a-Si:H (42 at.% H, mass density 1.881 g cm⁻³); r2SCAN with HSE06's shift (remark: a learned potential made the glass; this method failed a lab check: refractive index); real part of the refractive index at 633 nm 3.116
a-SiZrON (31.8 at.% Si, 9 at.% Zr, 14.2 at.% O and 45 at.% N); r2SCAN+rVV10 (remark: a learned potential made the glass); gravimetric density 3.669 g/cc; E 197 GPa; mean cation coordination number 4.45; bond length (mean) 1.866 Å; ΔE_form -1.61 eV per atom
a-Ge-Ti-Si-O (cation ratio Ge:Ti:Si = 50:31:19); r2SCAN+rVV10 (remark: a learned potential made the glass); gravimetric density 3.402 g/cc; E 59.7 GPa; mean cation coordination number 4.30; bond length (mean) 1.762 Å; ΔE_form -2.42 eV per atom
amorphous zinc indium germanium gallium oxide (In/(Zn+In+Ge+Ga) = 0.17, Ge/(Zn+In+Ge+Ga) = 0.15, Ga/(Zn+In+Ge+Ga) = 0.06); r²SCAN (remark: a learned potential made the glass); static relative permittivity ε_r 13.6
amorphous zinc magnesium gallium oxide (Mg/(Zn+Mg+Ga) = 0.22, Ga/(Zn+Mg+Ga) = 0.13); r²SCAN (remark: a learned potential made the glass); static relative permittivity ε_r 11.4
a-Ni-P-N (18 at.% P and 9 at.% N, balance Ni); r²SCAN (remark: a learned potential made the glass); gravimetric density 7.702 g/cc; mean number of nearest neighbours 10.9; bond length (mean) 2.430 Å; ΔE_form -0.197 eV per atom
amorphous Hf52Zr31La17 oxide; r2SCAN with HSE06's shift (remark: a learned potential made the glass); theoretical Tauc gap 5.23 eV; real part of the refractive index at 633 nm 2.104
a-SiCaBON (22.6 at.% Si, 15.6 at.% Ca, 5.2 at.% B, 32.8 at.% O and 23.8 at.% N); r²SCAN (remark: a learned potential made the glass); static relative permittivity ε_r 9.54
amorphous zinc hafnium oxide (Zn₀.₇₇Hf₀.₂₃O₁.₂₃); r²SCAN (remark: a learned potential made the glass); static relative permittivity ε_r 15.2
a-AlSiON (20 at.% Al, 19.2 at.% Si, 45.6 at.% O and 15.2 at.% N); r²SCAN (remark: a learned potential made the glass); energy of formation per atom -2.481 eV per atom
amorphous hafnium aluminum oxide (Hf₀.₇₉Al₀.₂₁O₁.₈₉₅); r²SCAN (remark: a learned potential made the glass); static relative permittivity ε_r 16.1
amorphous Hf92Al8 oxide; r²SCAN (remark: a learned potential made the glass); static relative permittivity ε_r 19.1